Simulation summary

r²SCAN gives Au substituting for Ag (next to 12 Ag) in PtAg4 (R-3m) (1 in 28) a DOS within ~0.4 eV of EF of 0.315 states/eV per atom.

GGA-PBEsol gives Te substituting for As in K3BAs2 (C2/c) (1 in 8) a net spin magnetic moment per cell of 1 Bohr magnetons and a highest spin moment of any atom of 0.208 Bohr magnetons.

PBEsol+DMFT predicts that a neutral Ti-on-Ni antisite (site 1 of 3) in TiNi7 (P-6m2) (24-atom cell) has a highest long-lived on-site d-electron moment in the paramagnetic (PM) phase of 0.281 Bohr magnetons and a largest instantaneous d-electron local moment of 1.614 Bohr magnetons.

GGA-PBEsol gives Ag3AuIn4O8 (R-3m) a G_VRH of 33.34 GPa, a Hill Young's modulus EH of 91.92 GPa, a C11 of 171.4 GPa, a C12 of 74.65 GPa, a C13 of 94.56 GPa and a C33 of 320.3 GPa.